Computed values

Formula	Space group	Method	Average volume per atom [Å3/atom]
Co1 Cs1 F5 Pd1	No. 74	r²SCAN+rVV10	16